First-principles data

| compound | case | method | computed occupied–unoccupied gap at the Brillouin-zone centre (112-atom periodic sheet) [eV] |
|---|---|---|---|
| one CH4 molecule on free-standing monolayer h-BN with a triangular 16-atom hole (ten B and six N) whose 12 rim atoms are replaced by O | upper-side physisorbed state, the relaxed defect's two faces being inequivalent and one denoted upper | r²SCAN+rVV10 | 5.55 |